{"compound": "Nb3Te", "space_group": "Pm-3n", "system": "(211) surface", "method": "DFT (r2SCAN)", "surface energy [J/m2]": 1.8}
{"compound": "Hg4BeSe5", "space_group": "I-4", "system": "(132) surface", "method": "r2SCAN+rVV10", "surface energy [J/m2]": 0.4}